Calculated properties

Compound, Symmetry, Theory, Result
Ta6NbRu2 intermetallic, "C2/m, No. 12", DFT-r2SCAN, shortest Ta–Ru distance 2.76 Å; shortest Nb–Ru distance 2.79 Å
calcium plutonium bromide Ca3PuBr8, "R-3m, No. 166", r2SCAN+rVV10, shortest Ca–Br distance 2.89 Å; shortest Pu–Br distance 3.00 Å
copper palladium selenide CuPdSe2, "P-1, No. 2", DFT-r2SCAN, shortest Cu–Se distance 2.36 Å; shortest Pd–Se distance 2.45 Å
CsIF8, "P4/nmm, No. 129", DFT-r2SCAN, shortest I–F distance 1.91 Å; shortest Cs–F distance 3.16 Å
potassium strontium copper hydride KSrCuH4, "P21/m, No. 11", DFT-r2SCAN, shortest Cu–H distance 1.60 Å; shortest Sr–H distance 2.52 Å; shortest K–H distance 2.82 Å
Hf2Co, Fd-3m, DFT-r2SCAN, shortest Hf–Co distance 2.62 Å
ScZr3Rh4 intermetallic, "Pmmm, No. 47", DFT-r2SCAN, shortest Zr–Rh distance 2.81 Å; shortest Sc–Rh distance 2.83 Å
Lu(NH3)Br3, "P-1, No. 2", r2SCAN+rVV10, shortest N–H distance 1.02 Å; shortest Lu–N distance 2.34 Å; shortest H–Br distance 2.48 Å; shortest Lu–Br distance 2.65 Å